Computed values

| crystal | symmetry | theory | remark | volume [Å³/atom] |
|---|---|---|---|---|
| PtCu2 | I41/amd | PET-OMat-S (machine-learned potential) | - | 13 |
| Co5WSi4 | No. 123 | r2SCAN | doubtful | 11 |
| Mg6Pd8SbAs | No. 10 | PET-OMAD-S (machine-learned potential) | - | 16 |
| Pd4CuIn | No. 12 | PET-MAD-S 1.6 (machine-learned potential) | - | 15 |
| SrMn2C2 | No. 139 | r2SCAN | - | 13 |
| HfZr2Co3 | No. 164 | PBEsol | doubtful | 15 |
| Cs2Mg2KTlTe4 | No. 8 | PBEsol | - | 41 |
| Os2AlInO8 | No. 2 | r2SCAN | - | 11 |
| Sr3Cd2P4 | C2/m | PET-OMat-S+D3(BJ) (machine-learned potential) | - | 24 |
| Y3PdPtCd4 | No. 8 | r2SCAN | - | 23 |
| Zr3Ti3Sn2Pb | No. 189 | PET-OMat-S (machine-learned potential) | - | 21 |
| La2CuPd5Al | No. 8 | PBEsol | - | 18 |
| Au5Ag4Zn | No. 123 | PBEsol | - | 16 |
| YLuBiSbO8 | C2 | PBEsol | - | 12 |
| Nb2Ti3C5 | No. 12 | r2SCAN | - | 11 |
| Hf3PdCoCuAl3 | P-6 | r2SCAN | - | 16 |